Computed values

Compound; System; Functional; Remark; Result
gaseous Cu(OH)(iPr-amd)⁺; cation of: (N,N'-diisopropylacetamidinato)(hydroxo)copper; ωB97M-V//ωB97X-D3(BJ); -; spin multiplicity of the ground state 3
gaseous Mo(NH2NH)F4; -; ωB97M-V//ωB97X-D3(BJ); -; ground-state spin multiplicity 2
gaseous Cu(CH3NC(CH3)NCH2); -; ωB97M-V//ωB97X-D3(BJ); -; ground-state spin multiplicity 2
gaseous Cr(C6H6)(CO)2⁺; cation of: (benzene)dicarbonylchromium; ωB97M-V//ωB97X-D3(BJ); -; spin multiplicity of the ground state 4
gaseous Mo(CH3)2Cl3; -; ωB97M-V//ωB97X-D3(BJ); -; ground-state spin multiplicity 2
gaseous MoCl5(py)⁻; anion of: pentachloro(pyridine)molybdenum; ωB97M-V//ωB97X-D3(BJ); -; spin multiplicity of the ground state 3
gaseous RhCl5; -; ωB97M-V//ωB97X-D3(BJ); -; ground-state spin multiplicity 3
gaseous Co(NH2)2Cl2; -; ωB97M-V//ωB97X-D3(BJ); a ground state's spin is unsure; ground-state spin multiplicity 6